Computed values

1. Ba2InNbO6 (barium indium niobate) [P4/mmm]: PBE calculated band gap 0.3 eV
2. 4H-SiC [P63mc]: HSE06@PBE calculated band gap 3.2 eV; vs experiment: band gap 3.26 eV (4H, indirect)
3. SnZrSSe3, 2D sheet, uniaxial strain of +3.6% parallel to the shortest primitive vector, no Poisson relaxation: vdW-DF-C09 calculated band gap 0.0 eV
4. InSc3YN5 [Cm]: LDA calculated band gap 0.6 eV
5. GeBiSbTe4, 2D sheet, uniaxial strain of +3% parallel to the shortest primitive vector, no Poisson relaxation: HSE06@PBE calculated band gap 0.6 eV
6. BaPbTi2O6 [Amm2]: HSE06 calculated band gap 3.5 eV
7. NiCoSrBaO5 [Pmmm]: PBE+U calculated band gap 0.0 eV
8. PtIrGe2 [Pmc21], under biaxial strain of -3.6% in the (010) plane, other dimensions fixed: PBEsol calculated band gap 0.0 eV